When GeSi3 (P3m1) is calculated with HSE06, the computed lowest direct band-gap energy E_dir is 1.290 eV.